When the (100) face of MnP-type nickel monosilicide (7.8 Å slab) is calculated with DFT (PBE), the workfunction is 4.84 eV. In the lab, NiSi (Pnma) shows a work function of 4.84 eV (approximate value).

When HfTiNi2Sn2 (Pmn21, orthorhombic) is calculated with WC, the theoretical energy band gap is 0.44 eV.

We ran DFT (PBEsol) on the (001) face of zirconium dodecaboride (ZrB12) (Fm-3m, cubic) (11.1 Å slab) and found that its mean nearest-neighbour distance is 1.745 Å, its separation of the film's two opposite outermost atomic planes is 9.721 Å and its shortest interatomic distance is 1.639 Å.

We ran DFT-LDA on the (100) face of MnCoAs (Pmm2, orthorhombic) (8.8 Å slab) (remark: doubtful: it includes the strain energy of another functional's geometry) and found that its γ_surf is 1.98 J/m².

We ran MACE-MPA-0 (machine-learned potential) on the (11-20) surface of Ag (R-3m) (7.2 Å film) and found that its γ_surf is 0.83 J/m². Experiment gives Ag (Fm-3m) a mean surface energy of 1.14 J/m² (crystal-vapour).

We ran PBE+D3 on a sheet of CdBiO2Cl (P21/m, monoclinic) (layer number N = 1) and found that its valence band maximum below the vacuum level is 6.62 eV.

When MgZnBr4 (P-1, triclinic) is calculated with DFT-LDA, the cell volume per atom is 24.6 Å^3/atom.

When a neutral missing Al atom (next to 3 N and 1 P) in Al3NP2 (P3m1, trigonal) (24-atom simulation cell) is calculated with DFT (PBE) (remark: doubtful: the moment doesn't fit the electron count, so bands are partly filled on this k-mesh), the net spin magnetization integrated over the cell is 1.746 μ_B and the largest local spin magnetic moment μ_spin is 0.156 μ_B.

When the (010) surface of TiSi (Cmmm) (12.4 Å film) is calculated with DFT (PBE) (remark: doubtful: it includes the strain energy of another functional's geometry), the γ_surf is 1.18 J/m².

We ran DFT (PBE) on the (100) face of PtNiSi2 (Pmn21, orthorhombic) (3.5 Å slab) and found that its density of states within about 0.2 eV of the Fermi energy is 0.634 states/eV per atom.

We ran DFT-LDA on LaScBi2Al4O12 (P-42m, tetragonal) and found that its CBM effective mass is 0.40 mₑ.

We ran DFT (PBE) on neutral antisite Si on the Os sublattice in FeSi-type osmium monosilicide (32-atom cell, Os-rich growth conditions) and found that its energy of formation is 3.04 eV.

We ran DFT (PBE) on the (001) surface of LaLuO3 (Pnma) (11.6 Å film) and found that its valence band maximum below the vacuum level is 4.84 eV.

We ran HSE06@PBE on a sheet of WMoS4 (C2/m) (1 layer) and found that its theoretical smallest direct gap is 2.374 eV. When bulk Mo0.5W0.5S2 (alloy, P63/mmc) is measured, the smallest direct gap is 1.86 eV (300 K, A exciton transition energy, exciton binding not added).

We ran DFT (r2SCAN) on a sheet of InAlGaSe2S and found that its mean nearest-neighbour distance is 2.422 Å, its separation of the outermost nuclei along the surface normal is 5.233 Å, its length of lattice vector a is 3.790 Å, its lattice parameter b is 19.74 Å, its mean separation ⟨d⟩ between gallium and its 4 closest neighbors is 2.470 Å and its mean separation ⟨d⟩ between aluminum and its 4 closest neighbors is 2.424 Å.

When the (010) face of silicon dioxide (SiO2) (Pna21, orthorhombic) (17.8 Å slab) is calculated with DFT (PBE), the valence band maximum below the vacuum level is 8.05 eV. Experimentally, SiO2 (amorphous) has an ionisation energy of 9.4 eV.